- L12 FePd₃ in Pm-3m: PET-OMat-S (machine-learned potential) volume 14.7 Å³ per atom